First-principles data

According to r2SCAN meta-GGA, Ba2Zr7O16 (space group R-3) has a mean atomic volume of 13.2 Å³/atom.
Experiment gives GeS2 (orthorhombic, Fdd2) a density of 2.94 g/cm³ (287 K). According to rev-vdW-DF2, GeS2 (germanium disulphide) (space group Ibam) has a density of 2.93 g cm⁻³ and an E_hull (compound itself excluded from the hull) of 41 meV per atom.